With r2SCAN+rVV10, we obtain for Al2CO [Pmc21, #26] a volume of 11 Å³ per atom.
Calculations on BaPd3 [Pm-3m, #221] with PBE yield a volume of 20 Å³ per atom.